DFT results

compound & symmetry & system & functional & result & measured \\
\hline
Y$_{2}$AlN$_{3}$ & Immm, no. 71 & - & r2SCAN & density 5.365 g/cm³; mean distance to the nearest neighbour 2.231 Å; lattice constant a 3.249 Å; lattice constant b 4.814 Å; lattice constant c 9.770 Å; mean distance from the Y site to its 6 nearest neighbours 2.385 Å & - \\
Hg$_{2}$TeS & R$\bar{3}$m, no. 166 & - & r2SCAN & density 9.422 g/cm³; mean distance to the nearest neighbour 2.867 Å; lattice constant a 4.090 Å; mean distance from the Hg site to its 6 nearest neighbours 2.916 Å & - \\
HgMg3S2Se2 & P3m1 & - & PBEsol & density 4.110 g/cm³; mean distance to the nearest neighbour 2.509 Å; lattice constant a 4.153 Å; lattice constant c 13.41 Å; mean distance from the Mg site to its 4 nearest neighbours 2.530 Å & - \\
Ba$_{3}$CdSn$_{4}$O$_{12}$ & Pmm2, no. 25 & - & PBEsol & density 7.183 g/cm³; mean distance to the nearest neighbour 2.165 Å; lattice constant a 5.824 Å; lattice constant b 8.155 Å; lattice constant c 5.798 Å; mean distance from the Cd site to its 12 nearest neighbours 2.869 Å & - \\
CrMoO$_{6}$ & P4mm, no. 99 & - & PBE & density 3.351 g/cm³; mean distance to the nearest neighbour 1.713 Å; lattice constant a 5.065 Å; lattice constant c 4.712 Å; mean distance from the Cr site to its 5 nearest neighbours 1.751 Å & - \\
Sc$_{2}$YAlN$_{4}$ & Cm, no. 8 & - & PBEsol & density 4.778 g/cm³; mean distance to the nearest neighbour 2.141 Å; lattice constant a 10.44 Å; lattice constant b 3.150 Å; lattice constant c 5.595 Å; β of the conventional cell 98.62 ° & - \\
FeSb (iron monoantimonide) & P6$_{3}$/mmc, no. 194 & spins antiparallel between neighbouring (10$\bar{1}$0) planes & PBE & density 8.350 g/cm³; mean distance to the nearest neighbour 2.582 Å & FeSb (hexagonal, P63/mmc): density 8.05 g/cm³ (X-ray diffraction) \\
Na8Li3InPb4 & P-6m2 & - & PBE & density 4.001 g/cm³; mean distance to the nearest neighbour 3.167 Å; lattice constant a 5.152 Å; lattice constant c 20.73 Å; mean distance from the Li site to its first shell of neighbours 3.228 Å & - \\